1. Sn2Pb4ZnMgSe4S4 [Pm, #6]: AM05 (remark: doubtful: it includes the strain energy of another functional's geometry) energy of mixing from MgPb2SnSe2S2 and ZnPb2SnSe2S2 in the P21/m structure 1.089 meV/atom